Calculated properties

hybrid DFT (HSE06) run on Nb2Pd9Zn (P4/mmm), neutral vacant Nb site (VNb), 24-atom simulation cell finished: density of states within about 0.4 eV of the Fermi level = 0.456 states/eV per atom
DFT (r2SCAN) run on Ca5Ag2Al (Fmmm), neutral Ag-on-Al antisite (AgAl), 32-atom simulation cell finished: density of states within about 0.4 eV of the Fermi level = 0.629 states/eV per atom